DFT results

According to DFT-r2SCAN, Ru substituting for In (site 1 of 4) in In2AlP2As (P3m1) (1 in 16) has a calculated ε(lowest unoccupied) − ε(highest occupied) of 0.000 eV. At the HLE17 level, the La_Mo defect (site 2 of 2) in β′-MoO3 (site fraction 1/8) shows a calculated ε(lowest unoccupied) − ε(highest occupied) of 0.895 eV. At the DFT-PBEsol level, the Vac_Ge⁰ defect in ordered Sn0.125Ge0.25Si0.625 (I-42m, No. 121) (32-atom supercell) shows a calculated ε(lowest unoccupied) − ε(highest occupied) of 0.000 eV. According to DFT-r2SCAN, the Bi_Se defect (next to 1 Se) in LaSe2 (P21/c, No. 14) (site fraction 1/16) has a calculated ε(lowest unoccupied) − ε(highest occupied) of 0.000 eV. According to DFT-HSE06, the Si_O defect in hexagonal delafossite ScCuO2 (25% Si doping) has a calculated ε(lowest unoccupied) − ε(highest occupied) of 0.000 eV. At the DFT (LDA) level, the Br_S defect (site 1 of 3) in Ag3AsS4 (Pmn21, No. 31) (site fraction 1/16) shows a calculated ε(lowest unoccupied) − ε(highest occupied) of 0.000 eV. According to DFT-HSE06, the Pt_Au defect in Cs5AuO2Se (P4/mmm, No. 123) (site fraction 1/4) has a calculated ε(lowest unoccupied) − ε(highest occupied) of 1.573 eV, a total spin moment per cell of 1 μ_B and a maximum local spin moment of 0.554 μ_B. At the DFT-PBEsol level, the B_Ga defect (site 5 of 5) in Ga5AlAsSb5 (Pm, No. 6) (site fraction 1/20) shows a calculated ε(lowest unoccupied) − ε(highest occupied) of 0.000 eV.